Computed values

[PBE+D3(BJ)] PtSnS4 (No. 12), nanosheet, thickness of 2 layers: calculated Eg = 1.00 eV
[r2SCAN] (001) AlGaS3 surface (No. 12), 20.3 Å thick film: E_vac − E_VBM = 6.79 eV
[PBE] Pb5S4Se (C2/m), (100) surface, 6.2 Å film: calculated smallest direct gap = 0.807 eV
[PW91] Cd4SSeTe2 (No. 160), Va_{Se}× defect, 32-atom cell, μi = μi(pure element) (remark: doubtful: it includes the strain energy of another functional's geometry): formation energy E_f = 2.62 eV